compound	system	functional	average Bader charge of 4 N atoms 1.9 Å from the defect center [e]	Bader charge of one N atom 2.9 Å from the defect center [e]	average Bader charge of 3 Si atoms 3.0 Å from the defect center [e]	average Bader charge of 3 Si atoms 3.1 Å from the defect center [e]	average Bader charge of 2 Si atoms 3.2 Å from the defect center [e]	average Bader charge of 3 N atoms 3.3 Å from the defect center [e]
β-Si3N4	Si-site Sb (Sb_Si), defect charge of +1	r2SCAN	-2.02	-2.30	3.09	3.09	3.09	-2.31